Relaxed structures from a DFT study of these cases:
- MoO2Cl2 adsorbed on a full inhibitor layer of butanethiol (bound by BuSH → C4H9S* + ½ H2; 5.0 per nm²) on Mo(110), with half a layer of O in threefold hollows (2×1)
- the reaction MoO2Cl2 → MoO2Cl* + Cl* at a full inhibitor layer of butanethiol (bound by BuSH → C4H9S* + ½ H2; 5.0 per nm²) on Mo(110), with half a layer of O in threefold hollows (2×1)
- the reaction [C4H9S]* + MoO2Cl2 → Cl* + [C4H9S]MoO2Cl at a full inhibitor layer of butanethiol (bound by BuSH → C4H9S* + ½ H2; 5.0 per nm²) on Mo(110), with half a layer of O in threefold hollows (2×1)
- MoO2Cl2 adsorbed on a full inhibitor layer of butanethiol (bound by BuSH → C4H9S* + ½ H2; 5.0 per nm²), less one molecule per cell, on Mo(110), with half a layer of O in threefold hollows (2×1)
- the reaction [C4H9S]* + MoO2Cl2 → Cl* + [C4H9S]MoO2Cl at a full inhibitor layer of butanethiol (bound by BuSH → C4H9S* + ½ H2; 5.0 per nm²), less one molecule per cell, on Mo(110), with half a layer of O in threefold hollows (2×1)
- the reaction MoO2Cl2 → MoO2Cl* + Cl* at a full inhibitor layer of butanethiol (bound by BuSH → C4H9S* + ½ H2; 5.0 per nm²), less one molecule per cell, on Mo(110), with half a layer of O in threefold hollows (2×1)
- the reaction MoO2Cl2 → MoOCl2* + O* at a full inhibitor layer of butanethiol (bound by BuSH → C4H9S* + ½ H2; 5.0 per nm²), less one molecule per cell, on Mo(110), with half a layer of O in threefold hollows (2×1)

They can include metastable forms and reference structures, such as a clean host or a free molecule. Learned potentials proposed many of the starting structures, and made any amorphous part.

A slab (C32Cl2H72Mo105O15S8), relaxed in r2SCAN+rVV10 with the first 52 atoms held:
234
Lattice="13.7045 0 0 -5.4097 13.2607 0 0 0 30" pbc="T T F"
Mo 2.164 0.51 6
Mo 9.016 0.51 6
Mo -0.361 1.53 6
Mo 6.492 1.53 6
Mo 3.967 2.55 6
Mo 10.819 2.55 6
Mo 1.443 3.57 6
Mo 8.295 3.57 6
Mo -1.082 4.59 6
Mo 5.77 4.59 6
Mo 3.246 5.61 6
Mo 10.098 5.61 6
Mo 0.721 6.63 6
Mo 7.573 6.63 6
Mo -1.803 7.65 6
Mo 5.049 7.65 6
Mo 2.525 8.671 6
Mo 9.377 8.671 6
Mo 0 9.691 6
Mo 6.852 9.691 6
Mo -2.525 10.711 6
Mo 4.328 10.711 6
Mo 1.803 11.731 6
Mo 8.655 11.731 6
Mo -0.721 12.751 6
Mo 6.131 12.751 6
Mo 0 0 8.223
Mo 6.852 0 8.223
Mo 4.328 1.02 8.223
Mo 11.18 1.02 8.223
Mo 1.803 2.04 8.223
Mo 8.655 2.04 8.223
Mo -0.721 3.06 8.223
Mo 6.131 3.06 8.223
Mo 3.606 4.08 8.223
Mo 10.459 4.08 8.223
Mo 1.082 5.1 8.223
Mo 7.934 5.1 8.223
Mo -1.443 6.12 8.223
Mo 5.41 6.12 8.223
Mo 2.885 7.14 8.223
Mo 9.737 7.14 8.223
Mo 0.361 8.161 8.223
Mo 7.213 8.161 8.223
Mo -2.164 9.181 8.223
Mo 4.688 9.181 8.223
Mo 2.164 10.201 8.223
Mo 9.016 10.201 8.223
Mo -0.361 11.221 8.223
Mo 6.492 11.221 8.223
Mo -2.885 12.241 8.223
Mo 3.967 12.241 8.223
Mo 2.195 0.489 10.419
Mo -0.322 1.54 10.446
Mo 1.456 3.555 10.423
Mo 3.261 5.603 10.422
Mo 0.718 6.67 10.382
Mo 0.019 9.692 10.445
Mo 6.869 9.681 10.426
Mo 4.356 10.722 10.428
Mo 8.68 11.689 10.389
Mo 1.846 11.751 10.421
Mo -0.691 12.731 10.43
Mo 9.057 0.552 10.466
Mo 6.512 1.528 10.497
Mo 3.976 2.535 10.51
Mo 10.869 2.57 10.475
Mo 8.29 3.575 10.471
Mo -1.064 4.629 10.453
Mo 5.757 4.565 10.496
Mo 10.122 5.62 10.493
Mo 7.568 6.627 10.46
Mo -1.823 7.649 10.456
Mo 5.069 7.64 10.463
Mo 2.562 8.689 10.454
Mo 9.366 8.66 10.459
Mo -2.504 10.694 10.483
Mo 6.167 12.746 10.477
Mo -0.544 3.353 12.647
Mo 1.202 5.394 12.601
Mo 2.888 7.258 12.623
Mo 0.371 8.297 12.577
Mo 2.271 10.311 12.65
Mo 6.491 11.276 12.647
Mo -5.173 13.039 12.561
Mo 6.886 0.082 12.66
Mo 4.363 0.973 12.667
Mo 11.426 1.118 12.697
Mo 1.727 1.876 12.695
Mo 8.79 2.081 12.65
Mo 3.422 4.034 12.697
Mo 10.54 4.091 12.738
Mo 7.923 5.02 12.741
Mo 5.345 6.055 12.714
Mo 9.805 7.084 12.662
Mo 7.218 8.149 12.734
Mo -2.149 9.182 12.703
Mo 4.87 9.233 12.672
Mo -0.15 11.279 12.7
Mo -2.761 12.153 12.676
Mo 4.019 12.328 12.723
Mo 8.944 10.144 12.773
Mo 6.142 3.157 12.901
Mo -1.278 6.178 12.88
O 1.397 3.702 13.658
O 3.319 2.203 13.816
O 9.523 5.484 13.849
O 6.943 6.491 13.838
O 4.471 7.576 13.816
O 1.952 8.657 13.756
O -0.506 9.618 13.823
O -3.132 10.59 13.844
O 5.664 12.736 13.804
O 5.933 1.365 13.868
O 8.063 11.619 13.891
O 8.49 0.45 13.952
O 10.316 2.333 13.959
O -1.632 4.463 13.972
S -0.326 1.467 14.191
S -2.456 7.506 14.527
S 3.807 10.646 14.497
S 4.751 4.425 14.59
S -1.195 12.465 14.579
S 0.508 6.341 14.744
S 7.705 3.65 14.808
S 8.326 8.855 14.792
H 6.657 10.534 15.327
Mo 8.856 1.65 15.628
H 0.604 4.123 15.628
H 1.762 10.138 15.645
H 6.829 5.624 15.846
H 2.777 3.997 15.859
C 7.059 9.672 15.858
H -2.525 10.918 15.864
C 13.131 1.354 15.997
C 0.21 5.059 16.029
H 10.948 5.675 16.001
H 6.258 8.939 15.999
C 2.676 10.636 15.965
H 12.184 0.824 16.108
H 3.535 1.765 16.086
C 3.829 3.891 16.122
C 10.744 6.741 16.118
C -1.797 11.68 16.146
H 2.496 11.695 16.149
C 7.477 4.833 16.224
H -0.866 4.938 16.15
H 9.665 6.885 16.177
H 3.93 8.092 16.206
H -4.691 12.924 16.235
H 5.19 2.211 16.296
H -0.714 2.383 16.333
O 7.443 1.254 16.422
H 8.483 5.229 16.354
H -0.246 10.239 16.43
H 1.489 1.204 16.617
C 4.176 2.484 16.599
Cl 4.732 13.144 16.617
C 0.553 0.638 16.708
H -2.299 12.493 16.675
H 2.281 8.092 16.774
H 4.097 4.647 16.864
C -0.635 11.122 16.946
Cl 10.174 3.097 16.989
H -1.174 7.557 17.006
C 3.295 8.418 17.038
H 8.575 10.692 16.977
H 0.177 11.858 16.983
H 1.947 5.669 17.147
C 3.311 9.937 17.147
H 6.083 3.576 17.233
C 7.677 10.097 17.179
C 0.896 5.429 17.331
C -2.223 7.383 17.275
H 4.329 10.311 17.3
C 6.941 4.185 17.486
H 8.666 8.233 17.548
H -2.657 8.371 17.464
H 6.967 10.767 17.682
H 0.451 6.334 17.758
H 1.249 3.388 17.871
H 7.686 3.506 17.904
H 2.744 10.241 18.035
H 4.532 0.253 18.148
C 4.037 2.356 18.119
H 5.993 6.036 18.067
C 8.012 8.925 18.09
C 0.178 0.45 18.179
H 7.533 13.152 18.229
C 0.8 4.278 18.327
H -1.841 5.55 18.323
H 3.748 6.675 18.265
C 3.73 7.763 18.341
H 7.092 8.367 18.298
H -1.821 9.988 18.342
H 2.98 2.274 18.389
C -1.041 10.755 18.371
H 5.889 1.307 18.501
H -0.253 4.028 18.498
C 6.538 5.214 18.545
C -2.301 6.522 18.531
H -3.931 12.017 18.532
H -0.029 1.428 18.626
H 4.392 3.272 18.601
H 4.732 8.091 18.632
C 4.818 1.17 18.664
H 8.418 6.268 18.67
H 0.614 9.396 18.705
H 10.358 6.304 18.759
H -1.487 11.623 18.865
H 2.191 0.304 18.981
C -4.15 12.993 18.97
H 5.834 4.744 19.241
H 3.05 8.026 19.157
H 9.627 9.843 19.208
C 0.145 10.26 19.185
C 7.717 5.759 19.331
H 0.902 11.043 19.276
C 8.674 9.341 19.394
H 2.543 4.819 19.498
H -0.588 7.389 19.548
H 4.642 1.026 19.732
C 1.487 4.582 19.651
C -1.642 7.172 19.739
H 8.257 4.951 19.829
H -2.129 8.117 19.991
H 8.873 8.478 20.033
H 8.042 10.036 19.953
H -4.454 12.83 20.006
H 1.023 5.439 20.144
H 7.399 6.477 20.089
H -0.153 9.962 20.192
H 1.432 3.732 20.334
H -1.696 6.523 20.615

A slab (C32Cl2H72Mo105O15S8), relaxed in r2SCAN+rVV10 with the first 52 atoms held:
234
Lattice="13.7045 0 0 -5.4097 13.2607 0 0 0 30" pbc="T T F"
Mo 2.164 0.51 6
Mo 9.016 0.51 6
Mo -0.361 1.53 6
Mo 6.492 1.53 6
Mo 3.967 2.55 6
Mo 10.819 2.55 6
Mo 1.443 3.57 6
Mo 8.295 3.57 6
Mo -1.082 4.59 6
Mo 5.77 4.59 6
Mo 3.246 5.61 6
Mo 10.098 5.61 6
Mo 0.721 6.63 6
Mo 7.573 6.63 6
Mo -1.803 7.65 6
Mo 5.049 7.65 6
Mo 2.525 8.671 6
Mo 9.377 8.671 6
Mo 0 9.691 6
Mo 6.852 9.691 6
Mo -2.525 10.711 6
Mo 4.328 10.711 6
Mo 1.803 11.731 6
Mo 8.655 11.731 6
Mo -0.721 12.751 6
Mo 6.131 12.751 6
Mo 0 0 8.223
Mo 6.852 0 8.223
Mo 4.328 1.02 8.223
Mo 11.18 1.02 8.223
Mo 1.803 2.04 8.223
Mo 8.655 2.04 8.223
Mo -0.721 3.06 8.223
Mo 6.131 3.06 8.223
Mo 3.606 4.08 8.223
Mo 10.459 4.08 8.223
Mo 1.082 5.1 8.223
Mo 7.934 5.1 8.223
Mo -1.443 6.12 8.223
Mo 5.41 6.12 8.223
Mo 2.885 7.14 8.223
Mo 9.737 7.14 8.223
Mo 0.361 8.161 8.223
Mo 7.213 8.161 8.223
Mo -2.164 9.181 8.223
Mo 4.688 9.181 8.223
Mo 2.164 10.201 8.223
Mo 9.016 10.201 8.223
Mo -0.361 11.221 8.223
Mo 6.492 11.221 8.223
Mo -2.885 12.241 8.223
Mo 3.967 12.241 8.223
Mo 2.19 0.485 10.421
Mo -0.32 1.538 10.447
Mo 1.455 3.552 10.423
Mo 3.264 5.603 10.423
Mo 0.718 6.66 10.382
Mo 5.068 7.651 10.443
Mo 0.02 9.687 10.44
Mo 6.867 9.687 10.426
Mo 4.358 10.727 10.432
Mo 8.679 11.69 10.389
Mo 1.845 11.75 10.42
Mo -0.692 12.732 10.422
Mo 9.055 0.55 10.473
Mo 6.514 1.53 10.493
Mo 3.972 2.531 10.512
Mo 10.863 2.564 10.476
Mo 8.29 3.581 10.47
Mo -1.064 4.617 10.461
Mo 5.76 4.567 10.488
Mo 10.122 5.622 10.497
Mo 7.572 6.635 10.456
Mo -1.823 7.646 10.458
Mo 2.561 8.689 10.452
Mo 9.374 8.663 10.46
Mo -2.503 10.697 10.485
Mo 6.165 12.747 10.483
Mo 4.358 1.002 12.649
Mo -0.544 3.319 12.646
Mo 1.197 5.383 12.611
Mo 2.886 7.249 12.614
Mo 0.37 8.289 12.569
Mo 2.277 10.303 12.646
Mo -5.183 13.053 12.563
Mo 6.875 0.075 12.66
Mo 11.429 1.109 12.707
Mo 1.75 1.861 12.707
Mo 8.776 2.086 12.657
Mo 3.403 4.029 12.698
Mo 10.528 4.078 12.737
Mo 7.931 5.034 12.74
Mo 5.35 6.064 12.71
Mo 9.817 7.089 12.677
Mo 7.228 8.145 12.704
Mo -2.138 9.183 12.715
Mo 4.869 9.216 12.678
Mo -0.155 11.289 12.679
Mo 6.487 11.276 12.656
Mo -2.746 12.154 12.689
Mo 4.007 12.329 12.732
Mo 8.96 10.166 12.762
Mo 6.155 3.152 12.863
Mo -1.269 6.166 12.886
O 1.393 3.68 13.65
O 1.945 8.639 13.746
O 5.927 1.378 13.85
O 3.34 2.205 13.843
O 6.949 6.511 13.833
O 4.452 7.578 13.83
O -0.483 9.628 13.815
O 5.648 12.73 13.823
O 9.536 5.482 13.857
O -3.122 10.6 13.857
O 8.057 11.616 13.898
O 8.471 0.451 13.96
O 10.304 2.328 13.957
O -1.638 4.443 13.95
S -0.321 1.418 14.248
S 4.749 4.578 14.517
S -2.412 7.516 14.526
S 3.812 10.616 14.515
S -1.161 12.44 14.596
S 8.41 8.799 14.731
S 7.676 3.658 14.786
S 0.522 6.267 14.792
Mo 8.793 1.644 15.636
H 1.641 10.295 15.555
H 6.769 10.386 15.559
H 0.909 4.123 15.802
H 6.812 5.65 15.801
H 6.283 8.696 15.833
H 7.022 13.218 15.798
H -0.796 4.55 15.861
H 2.993 5.34 15.944
C 7.114 9.405 15.894
C 2.658 10.35 15.948
H -1.221 10.42 15.865
C 12.967 0.894 15.951
C 0.211 4.931 16.032
H 2.988 8.238 15.99
C 3.92 4.8 16.147
H 9.683 6.803 16.109
H -2.698 11.366 16.104
C -1.608 11.422 16.066
C 7.479 4.873 16.173
H 8.485 5.29 16.232
H 11.196 5.886 16.246
C 10.767 6.887 16.169
H 12.255 1.644 16.302
O 7.364 1.343 16.435
H 2.863 2.938 16.384
H 1.167 0.029 16.482
H 2.791 11.254 16.543
H 4.581 2.809 16.607
H 4.587 5.448 16.72
C 3.036 9.079 16.685
Cl 4.58 13.117 16.677
C 3.722 3.453 16.825
C 0.432 0.732 16.894
H 0.947 1.687 17.042
Cl 10.174 3.087 16.952
H 4.071 9.16 17.035
H -1.432 8.013 17.223
H -3.009 8.78 17.175
H 0.071 12.21 17.167
C -2.507 7.813 17.288
C 7.707 9.462 17.292
H 8.503 10.218 17.315
C -1.005 12.057 17.304
H -1.434 13.055 17.448
H 6.114 3.789 17.457
C 7.065 4.317 17.519
C 0.377 5.444 17.451
H 8.184 8.502 17.526
H 1.077 8.747 17.507
H 1.421 5.717 17.641
H -0.203 6.361 17.594
H 7.802 3.593 17.865
C 2.108 8.829 17.875
H 6.15 10.709 18.117
H 7.733 12.485 18.051
C 13.58 0.213 18.224
H 0.463 3.464 18.303
C 3.571 3.601 18.34
H -1.137 4.161 18.283
H 6.137 6.117 18.291
H 2.354 7.85 18.302
H 5.9 8.988 18.351
C 6.665 9.773 18.361
H -0.737 10.238 18.413
H 12.747 0.853 18.532
C -0.083 4.401 18.467
C 6.977 5.455 18.538
H 7.878 6.073 18.452
C -1.256 11.195 18.537
H 2.558 3.926 18.587
C -2.846 7.193 18.642
H 1.905 10.877 18.588
H -2.323 10.951 18.594
H 3.276 1.491 18.698
H 4.237 4.396 18.693
H -2.389 6.198 18.703
H 9.777 7.026 18.696
H 4.943 2.019 18.893
C 2.203 9.895 18.958
H -3.632 12.806 19.032
C 3.901 2.305 19.065
C 0.913 0.143 19.332
H 3.229 9.984 19.325
H 1.273 1.14 19.595
C 7.292 9.855 19.746
C -2.402 8.045 19.822
H -1.325 8.231 19.79
H -2.903 9.015 19.817
H 1.561 9.656 19.809
H 8.064 10.629 19.779
C -0.812 11.865 19.83
H 0.241 12.149 19.784
C 0.11 4.865 19.904
C 6.851 4.947 19.968
H 7.765 8.907 20.016
H -1.389 12.773 20.019
H 3.742 2.388 20.142
H 5.974 4.308 20.087
H 1.162 5.072 20.115
H -0.447 5.786 20.095
H 7.727 4.352 20.239
H -4.915 12.957 20.236
H 6.55 10.091 20.511
H -0.234 4.114 20.617
H 6.767 5.769 20.68
H -0.944 11.2 20.687
H -2.629 7.555 20.77

A slab (C32H72Mo104O13S8), relaxed in r2SCAN+rVV10 with the first 52 atoms held:
229
Lattice="13.7045 0 0 -5.4097 13.2607 0 0 0 27.5" pbc="T T F"
Mo 2.164 0.51 6
Mo 9.016 0.51 6
Mo -0.361 1.53 6
Mo 6.492 1.53 6
Mo 3.967 2.55 6
Mo 10.819 2.55 6
Mo 1.443 3.57 6
Mo 8.295 3.57 6
Mo -1.082 4.59 6
Mo 5.77 4.59 6
Mo 3.246 5.61 6
Mo 10.098 5.61 6
Mo 0.721 6.63 6
Mo 7.573 6.63 6
Mo -1.803 7.65 6
Mo 5.049 7.65 6
Mo 2.525 8.671 6
Mo 9.377 8.671 6
Mo 0 9.691 6
Mo 6.852 9.691 6
Mo -2.525 10.711 6
Mo 4.328 10.711 6
Mo 1.803 11.731 6
Mo 8.655 11.731 6
Mo -0.721 12.751 6
Mo 6.131 12.751 6
Mo 0 0 8.223
Mo 6.852 0 8.223
Mo 4.328 1.02 8.223
Mo 11.18 1.02 8.223
Mo 1.803 2.04 8.223
Mo 8.655 2.04 8.223
Mo -0.721 3.06 8.223
Mo 6.131 3.06 8.223
Mo 3.606 4.08 8.223
Mo 10.459 4.08 8.223
Mo 1.082 5.1 8.223
Mo 7.934 5.1 8.223
Mo -1.443 6.12 8.223
Mo 5.41 6.12 8.223
Mo 2.885 7.14 8.223
Mo 9.737 7.14 8.223
Mo 0.361 8.161 8.223
Mo 7.213 8.161 8.223
Mo -2.164 9.181 8.223
Mo 4.688 9.181 8.223
Mo 2.164 10.201 8.223
Mo 9.016 10.201 8.223
Mo -0.361 11.221 8.223
Mo 6.492 11.221 8.223
Mo -2.885 12.241 8.223
Mo 3.967 12.241 8.223
Mo 2.195 0.499 10.42
Mo -0.348 1.532 10.422
Mo 3.978 2.561 10.447
Mo 1.47 3.549 10.438
Mo 8.328 3.571 10.42
Mo 5.772 4.588 10.413
Mo 3.275 5.62 10.43
Mo 0.726 6.622 10.424
Mo 5.075 7.657 10.436
Mo 6.873 9.691 10.439
Mo 4.347 10.712 10.436
Mo 1.82 11.732 10.41
Mo 8.68 11.725 10.43
Mo -0.714 12.74 10.435
Mo 9.04 0.518 10.47
Mo 6.507 1.532 10.47
Mo 10.832 2.552 10.462
Mo -1.06 4.591 10.493
Mo 10.141 5.626 10.478
Mo 7.578 6.619 10.468
Mo -1.806 7.64 10.456
Mo 2.559 8.676 10.478
Mo 9.38 8.67 10.461
Mo 0.008 9.688 10.475
Mo -2.529 10.705 10.495
Mo 6.159 12.757 10.5
Mo 0.186 0.027 12.65
Mo 6.844 0.01 12.637
Mo 1.805 2.057 12.622
Mo 6.266 3.086 12.635
Mo 7.897 5.11 12.615
Mo 2.894 7.176 12.645
Mo 0.364 8.231 12.612
Mo -0.187 11.261 12.649
Mo 6.503 11.276 12.644
Mo 4.333 1.028 12.713
Mo 11.327 1.071 12.731
Mo 8.739 2.052 12.682
Mo -0.697 3.15 12.678
Mo 3.71 4.067 12.658
Mo 10.447 4.077 12.745
Mo 1.273 5.157 12.657
Mo 5.386 6.12 12.709
Mo 9.837 7.118 12.655
Mo 7.26 8.195 12.746
Mo -2.173 9.192 12.715
Mo 4.874 9.213 12.687
Mo 2.262 10.257 12.671
Mo -2.808 12.239 12.69
Mo 3.958 12.276 12.678
Mo 8.961 10.184 12.762
Mo -1.272 6.179 12.859
O 8.39 0.379 13.831
O 6.026 1.475 13.801
O 3.325 2.428 13.843
O 0.98 3.49 13.781
O 9.406 5.485 13.823
O 7.028 6.506 13.821
O 1.947 8.591 13.765
O -0.51 9.628 13.807
O -3.103 10.636 13.847
O 8.081 11.686 13.843
O 5.575 12.657 13.806
O -1.632 4.47 13.895
O 4.465 7.559 13.859
S 13.014 1.307 14.564
S 5.097 4.556 14.583
S -2.468 7.443 14.6
S 3.848 10.515 14.554
S -1.329 12.742 14.57
S 9.967 2.63 14.676
S 0.525 6.274 14.698
S 8.343 8.914 14.805
H 7.818 3.5 15.411
H 1.128 10.605 15.385
H 6.741 10.623 15.443
H 2.023 0.353 15.45
H 3.302 5.753 15.595
H 0.518 4.156 15.835
H 2.873 8.755 15.832
H 11.391 0.091 15.879
C 8.672 3.055 15.929
C 3.88 4.89 15.937
H 9.388 6.652 15.903
C 7.099 9.699 15.903
C -2.489 13.214 15.932
H 7.968 1.04 15.984
H 3.226 4.016 15.976
H 10.785 5.57 16.007
H 6.262 9 15.98
C 3.011 9.815 16.046
C 12.366 0.521 16.111
H -0.982 5.032 16.11
C 0.102 5.134 16.085
C 10.465 6.613 16.064
H 4.084 1.724 16.188
C 1.689 10.511 16.319
H 7.657 12.969 16.329
H -2.746 12.284 16.443
H 6.271 6.294 16.517
H 9.129 3.82 16.563
H -1.093 10.376 16.561
C 8.275 1.806 16.699
H 1.865 11.531 16.681
C 3.577 0.993 16.825
H 4.85 7.261 16.833
H 11.655 2.382 16.892
H 0.691 8.719 16.889
H 3.727 9.941 16.862
H 1.844 2.228 17.05
H 6.268 2.419 17.134
H 8.544 10.69 17.144
H 9.152 1.417 17.229
C 12.305 1.56 17.215
C 5.447 6.429 17.228
C 4.583 5.173 17.251
H 1.746 5.763 17.327
C -2.832 7.295 17.349
H -3.122 8.351 17.305
C 0.827 9.725 17.3
C 7.721 9.974 17.261
H 4.348 0.519 17.443
H -0.409 1.998 17.373
C 0.655 5.696 17.383
H 5.187 4.309 17.547
H 0.3 6.721 17.527
H -1.743 7.278 17.464
C -0.538 10.372 17.503
C 2.557 1.712 17.706
C 7.143 2.066 17.691
H 8.171 9.055 17.655
H -0.435 11.407 17.842
H 6.274 11.443 17.865
H 3.809 5.282 18.023
H 1.204 0.059 18.113
H 6.853 1.11 18.138
H -1.131 9.833 18.245
H 3.073 2.493 18.277
H 1.349 9.611 18.258
H 5.863 9.806 18.33
C 6.698 10.512 18.255
H 10.829 0.478 18.35
H 7.741 4.04 18.385
H 9.122 6.664 18.428
C 11.786 0.982 18.528
H 0.607 3.83 18.455
H -0.841 4.799 18.638
C 0.253 4.858 18.59
H 10.481 5.565 18.572
C 10.212 6.629 18.553
C 5.983 6.774 18.61
H 6.652 7.636 18.58
C 1.81 0.786 18.658
C 7.503 3.054 18.792
H 12.474 0.21 18.885
H 6.541 5.937 19.037
H 2.508 0.229 19.289
H 1.138 1.344 19.315
H 10.924 2.832 19.261
H 5.168 7.01 19.301
H 8.375 2.71 19.354
H 6.681 3.183 19.5
C 11.612 2.052 19.599
C 7.3 10.741 19.634
H 8.154 11.423 19.581
H 12.565 2.535 19.829
C 0.801 5.424 19.893
H 1.894 5.438 19.884
C 10.608 7.288 19.866
H -3.379 8.344 19.87
H 0.462 6.452 20.046
H -2.015 7.235 20.016
H 7.658 9.801 20.061
H 6.574 11.169 20.328
H 11.216 1.633 20.525
H 10.127 6.809 20.721
H 0.481 4.835 20.755

A slab (C32Cl2H72Mo105O15S8), relaxed in r2SCAN+rVV10 with the first 52 atoms held:
234
Lattice="13.7045 0 0 -5.4097 13.2607 0 0 0 30" pbc="T T F"
Mo 2.164 0.51 6
Mo 9.016 0.51 6
Mo -0.361 1.53 6
Mo 6.492 1.53 6
Mo 3.967 2.55 6
Mo 10.819 2.55 6
Mo 1.443 3.57 6
Mo 8.295 3.57 6
Mo -1.082 4.59 6
Mo 5.77 4.59 6
Mo 3.246 5.61 6
Mo 10.098 5.61 6
Mo 0.721 6.63 6
Mo 7.573 6.63 6
Mo -1.803 7.65 6
Mo 5.049 7.65 6
Mo 2.525 8.671 6
Mo 9.377 8.671 6
Mo 0 9.691 6
Mo 6.852 9.691 6
Mo -2.525 10.711 6
Mo 4.328 10.711 6
Mo 1.803 11.731 6
Mo 8.655 11.731 6
Mo -0.721 12.751 6
Mo 6.131 12.751 6
Mo 0 0 8.223
Mo 6.852 0 8.223
Mo 4.328 1.02 8.223
Mo 11.18 1.02 8.223
Mo 1.803 2.04 8.223
Mo 8.655 2.04 8.223
Mo -0.721 3.06 8.223
Mo 6.131 3.06 8.223
Mo 3.606 4.08 8.223
Mo 10.459 4.08 8.223
Mo 1.082 5.1 8.223
Mo 7.934 5.1 8.223
Mo -1.443 6.12 8.223
Mo 5.41 6.12 8.223
Mo 2.885 7.14 8.223
Mo 9.737 7.14 8.223
Mo 0.361 8.161 8.223
Mo 7.213 8.161 8.223
Mo -2.164 9.181 8.223
Mo 4.688 9.181 8.223
Mo 2.164 10.201 8.223
Mo 9.016 10.201 8.223
Mo -0.361 11.221 8.223
Mo 6.492 11.221 8.223
Mo -2.885 12.241 8.223
Mo 3.967 12.241 8.223
Mo 2.19 0.493 10.412
Mo -0.349 1.531 10.412
Mo 1.474 3.552 10.431
Mo 8.324 3.572 10.413
Mo 5.765 4.582 10.416
Mo 3.276 5.622 10.429
Mo 0.724 6.632 10.446
Mo 5.074 7.645 10.417
Mo 6.88 9.686 10.428
Mo 4.337 10.709 10.432
Mo 1.82 11.73 10.424
Mo 8.682 11.72 10.426
Mo -0.723 12.743 10.446
Mo 9.036 0.518 10.463
Mo 6.5 1.54 10.462
Mo 3.978 2.551 10.457
Mo 10.829 2.556 10.454
Mo -1.053 4.593 10.493
Mo 10.143 5.625 10.476
Mo 7.578 6.614 10.466
Mo -1.791 7.635 10.459
Mo 2.553 8.675 10.497
Mo 9.379 8.662 10.454
Mo 0.02 9.689 10.497
Mo -2.517 10.693 10.477
Mo 6.162 12.757 10.49
Mo 0.171 0.038 12.643
Mo 1.805 2.067 12.596
Mo 6.266 3.065 12.616
Mo 7.891 5.096 12.612
Mo 4.893 9.175 12.644
Mo -0.246 11.242 12.612
Mo 6.512 11.259 12.633
Mo 4.005 12.285 12.65
Mo 6.86 -0.001 12.654
Mo 4.317 0.993 12.736
Mo 11.338 1.097 12.716
Mo 8.733 2.055 12.682
Mo -0.7 3.159 12.659
Mo 3.691 4.098 12.684
Mo 10.45 4.077 12.737
Mo 1.278 5.16 12.666
Mo 5.383 6.11 12.713
Mo 9.844 7.106 12.66
Mo 2.882 7.216 12.66
Mo 7.28 8.173 12.738
Mo 0.367 8.284 12.674
Mo -2.187 9.187 12.709
Mo 8.967 10.171 12.747
Mo -2.859 12.286 12.699
Mo 2.31 10.273 12.759
Mo -1.262 6.193 12.877
O 8.445 0.4 13.802
O 5.988 1.477 13.808
O 3.329 2.445 13.817
O 0.975 3.471 13.764
O 9.405 5.475 13.814
O 7.032 6.494 13.818
O -3.104 10.625 13.815
O 8.077 11.67 13.827
O 5.606 12.685 13.774
O -1.636 4.472 13.88
O 4.477 7.557 13.854
O 1.942 8.58 13.851
O -0.69 9.739 13.983
S 4.041 10.48 14.507
S 13.015 1.301 14.564
S 5.051 4.605 14.613
S -2.468 7.415 14.622
S 9.964 2.648 14.678
S 0.557 6.188 14.728
Cl 1.157 11.682 14.687
S 8.396 8.865 14.782
S -1.784 12.934 14.792
H 1.947 1.233 15.498
H 7.959 3.776 15.453
H 6.89 10.592 15.544
H 3.341 6.01 15.57
H 11.405 0.039 15.847
H -0.792 4.514 15.841
H 9.49 6.313 15.836
H 6.251 8.961 15.841
H 7.684 1.296 15.883
C 8.722 3.168 15.947
H 0.92 4.144 15.913
C 7.14 9.592 15.908
C 2.615 0.565 16.044
C 0.189 4.942 16.049
C 4.028 5.277 15.998
H 2.5 9.361 15.982
Mo -1.078 10.718 15.981
C 12.389 0.447 16.08
H 11.078 5.593 16.148
C 10.523 6.535 16.098
C 3.46 9.849 16.141
H 7.676 12.879 16.243
H 4.15 2.002 16.413
H 3.452 4.435 16.393
H 4.194 9.09 16.424
O -2.647 10.384 16.499
H -3.39 13.057 16.546
C 8.118 1.956 16.637
H 9.281 3.807 16.637
H 5.544 6.677 16.568
Cl 0.116 8.87 16.722
H 2.715 11.766 16.775
C 3.515 1.326 16.996
H 11.71 2.272 16.97
C 4.935 5.899 17.043
H 8.911 1.387 17.141
H 6.254 2.899 17.108
C 3.403 10.996 17.136
C 12.357 1.428 17.237
H 10.117 8.309 17.214
H 4.387 11.472 17.202
O -0.449 11.735 17.186
C 7.682 9.643 17.327
H 8.641 10.173 17.333
H -0.349 1.845 17.404
H 5.638 5.145 17.419
C 0.27 5.589 17.417
H -0.362 6.476 17.442
C 10.616 7.351 17.367
H 4.177 0.629 17.515
H 2.097 2.865 17.47
C 7.037 2.349 17.643
H 1.29 5.941 17.608
H -2.051 7.585 17.614
H 7.884 8.625 17.681
H 3.511 7.303 17.844
H 6.501 11.339 17.884
H 6.564 1.432 18.01
C 2.697 2.121 18.007
C 4.147 6.488 18.21
H 5.738 9.808 18.234
H 10.883 0.288 18.307
H -1.204 4.322 18.32
H 8.917 6.392 18.281
C 6.699 10.332 18.264
H 1.946 10.117 18.445
C 11.843 0.775 18.517
H 1.981 1.454 18.505
H 0.433 3.742 18.53
H 7.945 4.137 18.502
C -0.179 4.649 18.529
C 9.962 6.613 18.533
C 2.95 10.543 18.52
H 4.302 3.462 18.578
H 3.467 5.729 18.611
H 10.452 5.642 18.68
C 7.545 3.171 18.82
H 7.121 13.239 18.82
H 5.793 7.704 18.925
H 3.605 9.741 18.882
C 3.569 2.804 19.051
H 2.294 12.502 19.162
C 5.068 6.986 19.315
H 8.341 2.641 19.35
H 10.989 2.57 19.387
H 6.746 3.37 19.538
C 2.952 11.701 19.509
H 4.124 2.064 19.634
H 3.957 12.118 19.623
C 11.674 1.764 19.663
H 2.975 3.404 19.744
H 9.516 8.386 19.691
C 7.192 10.412 19.7
H 5.632 6.157 19.75
C 10.024 7.428 19.818
H 8.156 10.924 19.757
H 12.629 2.22 19.931
C -0.118 5.316 19.896
H -0.725 6.225 19.911
H 0.907 5.602 20.147
H 4.513 7.473 20.119
H -2.646 7.645 20.094
H 7.324 9.414 20.127
H 6.486 10.953 20.334
H 2.605 11.388 20.495
H 11.275 1.275 20.553
H -0.484 4.656 20.685
H 9.555 6.902 20.653
